DFT results

formula; space group; theory; remark; result
SnCu4Sb10; R3m; PBEsol; -; "shear modulus (Hill average) 15.80 GPa; Young's modulus (Hill average) 40.82 GPa; elastic constant C11 58.37 GPa; elastic constant C12 23.98 GPa; elastic constant C13 16.87 GPa; elastic constant C33 61.99 GPa"
CdBeMg4Te6; Cm; PET-OMat-S (machine-learned potential); -; "shear modulus (Hill average) 14.44 GPa; Young's modulus (Hill average) 38.31 GPa; highest zone-centre vibration of the computed cell 399.7 cm⁻¹; energy of mixing from Be5CdTe6 and Mg5CdTe6 in the P31m structure 15.46 meV/atom; Poisson's ratio (Hill average) 0.327; longitudinal speed of sound in a polycrystal 3.665 km/s"
GeBi2Se4; R3m; LDA; -; "shear modulus (Hill average) 15.72 GPa; Young's modulus (Hill average) 41.67 GPa; elastic constant C11 82.33 GPa; elastic constant C12 30.28 GPa; elastic constant C13 23.00 GPa; elastic constant C33 51.79 GPa"
In4NP2As; P-4m2; GFN1-xTB (tight binding); -; "shear modulus (Hill average) 20.35 GPa; Young's modulus (Hill average) 55.21 GPa; elastic constant C11 99.13 GPa; elastic constant C12 41.21 GPa; elastic constant C13 51.99 GPa; elastic constant C33 88.36 GPa"
LuOF; Pnma; PBEsol; -; "shear modulus (Hill average) 56.30 GPa; Young's modulus (Hill average) 146.4 GPa; Poisson's ratio (Hill average) 0.300; longitudinal speed of sound in a polycrystal 4.665 km/s; transverse speed of sound in a polycrystal 2.492 km/s"
Cu2SrMg; P63/mmc; PET-OMAD-S (machine-learned potential); -; "shear modulus (Hill average) 17.64 GPa; Young's modulus (Hill average) 45.89 GPa; elastic constant C11 82.96 GPa; elastic constant C12 43.22 GPa; elastic constant C13 16.23 GPa; elastic constant C33 50.26 GPa"
Al4TiAg3; P4/mmm; MACE-MPA-0 (machine-learned potential); -; "shear modulus (Hill average) 25.33 GPa; Young's modulus (Hill average) 69.60 GPa; elastic constant C11 165.0 GPa; elastic constant C12 53.45 GPa; elastic constant C13 69.55 GPa; elastic constant C33 118.5 GPa"
Ga5RuHf; P4/mmm; HSE06; -; "shear modulus (Hill average) 52.63 GPa; Young's modulus (Hill average) 137.9 GPa; elastic constant C11 207.5 GPa; elastic constant C12 42.50 GPa; elastic constant C13 100.8 GPa; elastic constant C33 196.8 GPa"
Al6P5As; P3m1; GFN1-xTB (tight binding); -; "shear modulus (Hill average) 36.04 GPa; Young's modulus (Hill average) 92.11 GPa; elastic constant C11 125.0 GPa; elastic constant C12 45.22 GPa; elastic constant C13 37.13 GPa; elastic constant C33 133.1 GPa"
La2Ni8PtSi; Immm; SevenNet-0 (machine-learned potential); -; "shear modulus (Hill average) 42.12 GPa; Young's modulus (Hill average) 114.3 GPa; Poisson's ratio (Hill average) 0.357; longitudinal speed of sound in a polycrystal 4.568 km/s; transverse speed of sound in a polycrystal 2.153 km/s; elastic Debye temperature 293.9 K"
Zn5Mg2STe6; R3m; PET-OMat-S (machine-learned potential); -; "shear modulus (Hill average) 17.40 GPa; Young's modulus (Hill average) 45.66 GPa; elastic constant C11 65.87 GPa; elastic constant C12 28.80 GPa; elastic constant C13 23.68 GPa; elastic constant C33 80.88 GPa"
In2Mg6N; Fm-3m; PET-OMat-S (machine-learned potential); -; "shear modulus (Hill average) 21.80 GPa; Young's modulus (Hill average) 56.90 GPa; elastic constant C11 70.02 GPa; elastic constant C12 37.91 GPa; elastic constant C44 26.76 GPa; Poisson's ratio (Hill average) 0.305"
Co5Ni; P2/m; PET-OMat-S (machine-learned potential); -; "shear modulus (Hill average) 97.05 GPa; Young's modulus (Hill average) 244.7 GPa; Poisson's ratio (Hill average) 0.261; longitudinal speed of sound in a polycrystal 5.765 km/s; transverse speed of sound in a polycrystal 3.280 km/s; elastic Debye temperature 490.4 K"
Zr2GaC; P63/mmc; SevenNet-0 (machine-learned potential); -; "shear modulus (Hill average) 42.06 GPa; Young's modulus (Hill average) 113.0 GPa; elastic constant C11 171.5 GPa; elastic constant C12 81.14 GPa; elastic constant C13 101.5 GPa; elastic constant C33 174.9 GPa"
HgCs2Se; Fm-3m; vdW-DF2; -; "shear modulus (Hill average) 6.92 GPa; Young's modulus (Hill average) 18.45 GPa; elastic constant C11 23.23 GPa; elastic constant C12 15.82 GPa; elastic constant C44 10.51 GPa"
Mo2GeSi3; Amm2; PET-MAD-S 1.6 (machine-learned potential); -; "shear modulus (Hill average) 173.8 GPa; Young's modulus (Hill average) 396.3 GPa; Poisson's ratio (Hill average) 0.140; longitudinal speed of sound in a polycrystal 7.678 km/s; transverse speed of sound in a polycrystal 4.966 km/s; elastic Debye temperature 678.0 K"
ZnCuNiTi; F-43m; PET-OMat-S (machine-learned potential); -; "shear modulus (Hill average) 39.73 GPa; Young's modulus (Hill average) 108.9 GPa; elastic constant C11 158.3 GPa; elastic constant C12 131.7 GPa; elastic constant C44 79.28 GPa; Poisson's ratio (Hill average) 0.371"
Al3InAs4; Pm; PET-OMAD-S (machine-learned potential); -; "shear modulus (Hill average) 32.30 GPa; Young's modulus (Hill average) 82.83 GPa; Poisson's ratio (Hill average) 0.282; Vickers hardness (empirical estimate) 4.877 GPa; longitudinal speed of sound in a polycrystal 4.995 km/s; transverse speed of sound in a polycrystal 2.752 km/s"
ZnMg2BN3; P63/mmc; PET-OMat-S (machine-learned potential); -; "shear modulus (Hill average) 42.23 GPa; Young's modulus (Hill average) 112.2 GPa; elastic constant C11 178.0 GPa; elastic constant C12 88.70 GPa; elastic constant C13 52.31 GPa; elastic constant C33 241.6 GPa"
Hg2Cd4S3Te2Se; Cm; PET-OMAD-S (machine-learned potential); -; "shear modulus (Hill average) 14.33 GPa; Young's modulus (Hill average) 39.20 GPa; highest zone-centre vibration of the computed cell 279.2 cm⁻¹; energy of mixing from Cd4Hg2S3Te3 and Cd4Hg2S3Se3 in the Cm structure 8.351 meV/atom; Poisson's ratio (Hill average) 0.367; longitudinal speed of sound in a polycrystal 3.311 km/s"
BaRbF3; R3c; PET-MAD-S 1.6 (machine-learned potential); -; "shear modulus (Hill average) 10.67 GPa; Young's modulus (Hill average) 28.63 GPa; elastic constant C11 56.18 GPa; elastic constant C12 33.09 GPa; elastic constant C13 23.72 GPa; elastic constant C33 27.18 GPa"
Ag2Mn; P4/nmm; SevenNet-l3i5 (machine-learned potential); not the ground state; "shear modulus (Hill average) 29.62 GPa; Young's modulus (Hill average) 78.77 GPa; elastic constant C11 144.2 GPa; elastic constant C12 43.74 GPa; elastic constant C13 62.32 GPa; elastic constant C33 84.83 GPa"
Pb2ScLiO6; R3; PBEsol; -; "shear modulus (Hill average) 51.97 GPa; Young's modulus (Hill average) 133.6 GPa; elastic constant C11 186.9 GPa; elastic constant C12 83.35 GPa; elastic constant C13 62.27 GPa"
CdFr2H4; I4/mmm; SOGGA; -; "shear modulus (Hill average) 11.46 GPa; Young's modulus (Hill average) 28.20 GPa; elastic constant C11 35.58 GPa; elastic constant C12 12.83 GPa; elastic constant C13 8.26 GPa"
AsSb3Se4Te2; Pm; PET-OMat-S+D3(BJ) (machine-learned potential); -; "shear modulus (Hill average) 18.06 GPa; Young's modulus (Hill average) 46.24 GPa; Poisson's ratio (Hill average) 0.280"
AlZnPO; Pca21; SevenNet-l3i5 (machine-learned potential); -; "shear modulus (Hill average) 32.74 GPa; Young's modulus (Hill average) 86.64 GPa; Poisson's ratio (Hill average) 0.323; longitudinal speed of sound in a polycrystal 5.832 km/s; transverse speed of sound in a polycrystal 2.981 km/s; elastic Debye temperature 397.1 K"
Al5In2As4P3; R3m; PET-MAD-S 1.6 (machine-learned potential); -; "shear modulus (Hill average) 37.72 GPa; Young's modulus (Hill average) 95.59 GPa; elastic constant C11 125.4 GPa; elastic constant C12 43.95 GPa; elastic constant C13 34.36 GPa; elastic constant C33 139.9 GPa"
diyttrium triselenide; C2/m; PBEsol; -; "shear modulus (Hill average) 28.79 GPa; Young's modulus (Hill average) 70.89 GPa; Poisson's ratio (Hill average) 0.231; longitudinal speed of sound in a polycrystal 4.074 km/s; transverse speed of sound in a polycrystal 2.409 km/s"
Pd4VTa5; Cmmm; PET-MAD-S 1.6 (machine-learned potential); -; "shear modulus (Hill average) 50.29 GPa; Young's modulus (Hill average) 137.9 GPa; highest zone-centre vibration of the computed cell 253.1 cm⁻¹; energy of mixing from Ta3Pd2 and V3Pd2 in the I4/mmm structure 5.450 meV/atom; Poisson's ratio (Hill average) 0.371; longitudinal speed of sound in a polycrystal 4.175 km/s"
SnNa2TeO6; R3; PBEsol; -; "shear modulus (Hill average) 35.14 GPa; Young's modulus (Hill average) 90.94 GPa; elastic constant C11 193.9 GPa; elastic constant C12 89.67 GPa; elastic constant C13 24.77 GPa"
WTa; Fd-3m; PET-OMAD-S (machine-learned potential); -; "shear modulus (Hill average) 67.26 GPa; Young's modulus (Hill average) 184.2 GPa; elastic constant C11 318.6 GPa; elastic constant C12 192.2 GPa; elastic constant C44 70.08 GPa; Poisson's ratio (Hill average) 0.369"
AlGa3N2P2; Cmm2; PBEsol; -; "shear modulus (Hill average) 65.21 GPa; Young's modulus (Hill average) 165.6 GPa; Poisson's ratio (Hill average) 0.270; Vickers hardness (empirical estimate) 9.846 GPa; longitudinal speed of sound in a polycrystal 6.819 km/s; transverse speed of sound in a polycrystal 3.830 km/s"